First-principles data

La2CoIrO6 [P21/c]; r²SCAN+U; conduction-band effective mass: 2.40 m_0